- (112) tetragonal TaNi6Ga surface in P4/mmm, spin-restricted: r2SCAN work function φ 5.03 eV
- GdNiIn in P-62m: r2SCAN mean atomic volume 20.4 Å3/atom
- monoclinic AgAlTeS in Cc: r2SCAN+rVV10 density ρ 4.85 g/cm3, decomposition energy (negative if stable) 61 meV atom⁻¹, E_coh 3.74 eV atom⁻¹
- monoclinic AgCdGaTe3 in Cc: r2SCAN+rVV10 ΔHf -0.36 eV atom⁻¹
- triclinic Si2Te in P-1: HSE06 theoretical smallest valence-to-conduction band separation at the same k-point 0.54 eV
- zirconium thallium carbide MAX phase: r2SCAN mean atomic volume 18.6 Å3/atom
- tetragonal RbLa20Ag3S32 in I-4: r2SCANh theoretical band gap with SOC 2.55 eV, density ρ 5.19 g/cm3, decomposition energy (negative if stable) 26 meV atom⁻¹
- PrNi5B2 in P4/mmm, (110) surface: r2SCAN adsorption energy of intact CH4 (r²SCAN) -0.30 eV
- rhombohedral Sc4GeSe3 in R-3m: r2SCAN+rVV10 mean atomic volume 20.4 Å3/atom
- rhombohedral Sr3Au2 in R-3: r2SCAN average energy of a set of vacancies 0.45 eV
- (20-1) monoclinic Sr3CaTi4O12 surface in C2: r2SCAN surface energy 1.17 J/m²
- Zn5Al2S8 in C2: HSE06 theoretical electronic band gap 3.61 eV